{"formula": "tetragonal SrMg2ZnIn", "sg": "I4mm, No. 107", "xc": "r2SCAN", "⟨V_Bader⟩(Sr) [Å3]": 21.8, "⟨V_Bader⟩(Mg) [Å3]": 10.6, "⟨V_Bader⟩(Zn) [Å3]": 39.9, "⟨V_Bader⟩(In) [Å3]": 47.5}
{"formula": "orthorhombic YNi4In", "sg": "Cmmm, No. 65", "xc": "r2SCAN", "⟨V_Bader⟩(Y) [Å3]": 15.1, "⟨V_Bader⟩(Ni) [Å3]": 14.1, "⟨V_Bader⟩(In) [Å3]": 18.6}
{"formula": "tetragonal MnCo2Ru", "sg": "P4/mmm, No. 123", "xc": "r2SCAN", "⟨V_Bader⟩(Mn) [Å3]": 10.4, "⟨V_Bader⟩(Co) [Å3]": 11.5, "⟨V_Bader⟩(Ru) [Å3]": 15.9}
{"formula": "cubic Tb4RhCd", "sg": "F-43m, No. 216", "xc": "r2SCAN", "⟨V_Bader⟩(Tb) [Å3]": 23.2, "⟨V_Bader⟩(Rh) [Å3]": 31.1, "⟨V_Bader⟩(Cd) [Å3]": 32.0}
{"formula": "CaAgHgCl5", "sg": "C2/c", "xc": "r²SCAN+rVV10", "⟨V_Bader⟩(Ag) [Å3]": 23.3, "⟨V_Bader⟩(Ca) [Å3]": 12.9, "⟨V_Bader⟩(Hg) [Å3]": 25.0, "⟨V_Bader⟩(Cl) [Å3]": 32.8}
{"formula": "Ca4Mg", "sg": "I4/m", "xc": "r2SCAN", "⟨V_Bader⟩(Ca) [Å3]": 27.0, "⟨V_Bader⟩(Mg) [Å3]": 85.5}
{"formula": "monoclinic Ca2YTaN4", "sg": "P2/m, No. 10", "xc": "r2SCAN", "⟨V_Bader⟩(Ca) [Å3]": 11.8, "⟨V_Bader⟩(Y) [Å3]": 12.2, "⟨V_Bader⟩(Ta) [Å3]": 10.6, "⟨V_Bader⟩(N) [Å3]": 15.1}
{"formula": "rhombohedral LaPd4In2Ga", "sg": "R-3m, No. 166", "xc": "r2SCAN", "⟨V_Bader⟩(La) [Å3]": 22.9, "⟨V_Bader⟩(Pd) [Å3]": 20.8, "⟨V_Bader⟩(In) [Å3]": 18.5, "⟨V_Bader⟩(Ga) [Å3]": 12.8}
{"formula": "cubic LaHg2Cd", "sg": "Fm-3m, No. 225", "xc": "r2SCAN", "⟨V_Bader⟩(La) [Å3]": 22.3, "⟨V_Bader⟩(Hg) [Å3]": 27.9, "⟨V_Bader⟩(Cd) [Å3]": 22.9}
{"formula": "triclinic C4H6CdClN3O3S", "sg": "P-1, No. 2", "xc": "r²SCAN+rVV10", "⟨V_Bader⟩(Cd) [Å3]": 15.0, "⟨V_Bader⟩(C) [Å3]": 8.3, "⟨V_Bader⟩(O) [Å3]": 16.4, "⟨V_Bader⟩(N) [Å3]": 12.2, "⟨V_Bader⟩(H) [Å3]": 5.2, "⟨V_Bader⟩(S) [Å3]": 4.9}
{"formula": "ZrTaCo", "sg": "Fddd", "xc": "r2SCAN", "⟨V_Bader⟩(Zr) [Å3]": 15.1, "⟨V_Bader⟩(Ta) [Å3]": 18.8, "⟨V_Bader⟩(Co) [Å3]": 15.9}
{"formula": "Nb2Pd9Au", "sg": "P4/mmm", "xc": "r2SCAN", "⟨V_Bader⟩(Nb) [Å3]": 12.7, "⟨V_Bader⟩(Pd) [Å3]": 15.7, "⟨V_Bader⟩(Au) [Å3]": 18.0}
{"formula": "trigonal K2LiIrH6", "sg": "P-3m1, No. 164", "xc": "r2SCAN", "⟨V_Bader⟩(K) [Å3]": 22.8, "⟨V_Bader⟩(Li) [Å3]": 3.5, "⟨V_Bader⟩(Ir) [Å3]": 20.5, "⟨V_Bader⟩(H) [Å3]": 11.7}
{"formula": "tetragonal CuMg14FeO16", "sg": "P4/mmm, No. 123", "xc": "r²SCAN+U", "⟨V_Bader⟩(Cu) [Å3]": 9.3, "⟨V_Bader⟩(Mg) [Å3]": 4.5, "⟨V_Bader⟩(Fe) [Å3]": 8.3, "⟨V_Bader⟩(O) [Å3]": 13.7}
{"formula": "CrZn2Al8", "sg": "C2/m", "xc": "r2SCAN", "⟨V_Bader⟩(Cr) [Å3]": 15.3, "⟨V_Bader⟩(Zn) [Å3]": 17.1, "⟨V_Bader⟩(Al) [Å3]": 14.9}
{"formula": "hexagonal LuPtSn", "sg": "P-62m, No. 189", "xc": "r2SCAN", "⟨V_Bader⟩(Lu) [Å3]": 14.6, "⟨V_Bader⟩(Pt) [Å3]": 26.3, "⟨V_Bader⟩(Sn) [Å3]": 21.5}
{"formula": "orthorhombic Pd5PtIn6", "sg": "Cmmm, No. 65", "xc": "r2SCAN", "⟨V_Bader⟩(Pd) [Å3]": 18.4, "⟨V_Bader⟩(Pt) [Å3]": 21.5, "⟨V_Bader⟩(In) [Å3]": 16.0}
{"formula": "cubic Y3Ni6Si2", "sg": "Im-3m, No. 229", "xc": "r2SCAN", "⟨V_Bader⟩(Y) [Å3]": 15.4, "⟨V_Bader⟩(Ni) [Å3]": 13.9, "⟨V_Bader⟩(Si) [Å3]": 17.2}
{"formula": "rhombohedral Sr3PdPt6B2", "sg": "R-3m, No. 166", "xc": "r2SCAN", "⟨V_Bader⟩(Sr) [Å3]": 16.9, "⟨V_Bader⟩(Pd) [Å3]": 20.9, "⟨V_Bader⟩(Pt) [Å3]": 20.8, "⟨V_Bader⟩(B) [Å3]": 6.5}
{"formula": "tetragonal CaPd4In3", "sg": "P4/mmm, No. 123", "xc": "r2SCAN", "⟨V_Bader⟩(Ca) [Å3]": 12.1, "⟨V_Bader⟩(Pd) [Å3]": 20.3, "⟨V_Bader⟩(In) [Å3]": 17.6}
{"formula": "triclinic KCdGeP2", "sg": "P-1, No. 2", "xc": "r²SCAN+rVV10", "⟨V_Bader⟩(K) [Å3]": 21.6, "⟨V_Bader⟩(Cd) [Å3]": 21.0, "⟨V_Bader⟩(Ge) [Å3]": 17.0, "⟨V_Bader⟩(P) [Å3]": 31.0}
{"formula": "monoclinic C10H19Br2N3", "sg": "P2_1, No. 4", "xc": "r²SCAN+rVV10", "⟨V_Bader⟩(C) [Å3]": 9.6, "⟨V_Bader⟩(H) [Å3]": 5.5, "⟨V_Bader⟩(N) [Å3]": 13.2, "⟨V_Bader⟩(Br) [Å3]": 42.2}
{"formula": "orthorhombic Ba4Pt3Ga", "sg": "Pmm2, No. 25", "xc": "r2SCAN", "⟨V_Bader⟩(Ba) [Å3]": 29.4, "⟨V_Bader⟩(Pt) [Å3]": 34.5, "⟨V_Bader⟩(Ga) [Å3]": 29.4}
{"formula": "orthorhombic U3Fe2Si7", "sg": "Cmmm, No. 65", "xc": "r2SCAN", "⟨V_Bader⟩(U) [Å3]": 19.6, "⟨V_Bader⟩(Fe) [Å3]": 13.5, "⟨V_Bader⟩(Si) [Å3]": 16.0}
{"formula": "tetragonal Rb2K2OI2", "sg": "I4/mmm, No. 139", "xc": "r²SCAN+rVV10", "⟨V_Bader⟩(Rb) [Å3]": 30.2, "⟨V_Bader⟩(K) [Å3]": 21.4, "⟨V_Bader⟩(O) [Å3]": 21.1, "⟨V_Bader⟩(I) [Å3]": 60.4}
{"formula": "La2InGa4Al3", "sg": "P-4m2", "xc": "r2SCAN", "⟨V_Bader⟩(La) [Å3]": 24.0, "⟨V_Bader⟩(In) [Å3]": 23.6, "⟨V_Bader⟩(Ga) [Å3]": 25.7, "⟨V_Bader⟩(Al) [Å3]": 13.6}
{"formula": "monoclinic Sr8SbP4", "sg": "C2/m, No. 12", "xc": "r²SCAN+rVV10", "⟨V_Bader⟩(Sr) [Å3]": 28.9, "⟨V_Bader⟩(Sb) [Å3]": 87.7, "⟨V_Bader⟩(P) [Å3]": 52.8}
{"formula": "tetragonal TiAu2", "sg": "I4/mmm, No. 139", "xc": "r2SCAN", "⟨V_Bader⟩(Ti) [Å3]": 10.1, "⟨V_Bader⟩(Au) [Å3]": 20.3}
{"formula": "orthorhombic In2Se", "sg": "Pnnm, No. 58", "xc": "r²SCAN+rVV10", "⟨V_Bader⟩(In) [Å3]": 26.2, "⟨V_Bader⟩(Se) [Å3]": 30.9}
{"formula": "SrRhSn", "sg": "C2/m", "xc": "r2SCAN", "⟨V_Bader⟩(Sr) [Å3]": 20.4, "⟨V_Bader⟩(Rh) [Å3]": 26.0, "⟨V_Bader⟩(Sn) [Å3]": 32.1}
{"formula": "tetragonal Ba2NdCu2NbO8", "sg": "P4/mmm, No. 123", "xc": "r²SCAN+U", "⟨V_Bader⟩(Ba) [Å3]": 21.8, "⟨V_Bader⟩(Nd) [Å3]": 15.5, "⟨V_Bader⟩(Cu) [Å3]": 10.1, "⟨V_Bader⟩(Nb) [Å3]": 8.6, "⟨V_Bader⟩(O) [Å3]": 12.6}
{"formula": "hexagonal Ag5Zn", "sg": "P-62m, No. 189", "xc": "r2SCAN", "⟨V_Bader⟩(Ag) [Å3]": 17.3, "⟨V_Bader⟩(Zn) [Å3]": 13.9}